Simulation summary

Sn3S5Te [P31m] | rev-vdW-DF2 (remark: doubtful: it includes the strain energy of another functional's geometry) | formation energy: -0.42 eV/atom
rhombohedral IrTlS2 [R-3m] | DFT-r2SCAN | formation energy: -0.45 eV/atom
monoclinic Ga3In3SSe5 [Cm] | HSE06+D3(BJ) | formation energy: -0.63 eV/atom
tetragonal Zn2La3Ba [P4mm] | DFT-r2SCAN | formation energy: -0.18 eV/atom
rhombohedral VCuN2 [R-3m] | DFT-r2SCAN (remark: doubtful) | formation energy: -0.23 eV/atom
monoclinic TiTe2S [P2_1/m] | HSE06+D3(BJ) | formation energy: -0.84 eV/atom
tetragonal Al2NiCo [P4/mmm] | RPA@PBEsol (remark: doubtful: it includes the strain energy of another functional's geometry) | formation energy: -0.54 eV/atom
TlLiCd3O4 [Cm] | DFT (LDA) (remark: doubtful: it includes the strain energy of another functional's geometry) | formation energy: -1.25 eV/atom
tetragonal NiZrSi2 [P4/nmm] | OFR2 (remark: doubtful: it includes the strain energy of another functional's geometry) | formation energy: -0.67 eV/atom
tetragonal MoSiSb [P4/nmm] | SCAN (remark: doubtful: it includes the strain energy of another functional's geometry) | formation energy: -0.10 eV/atom
trigonal AlRb2F6 [P-3m1] | BEEF-vdW | formation energy: -2.99 eV/atom
monoclinic Ga2Cu2SeTe3 [C2] | PBEsol+D3(BJ) (remark: doubtful: it includes the strain energy of another functional's geometry) | formation energy: -0.20 eV/atom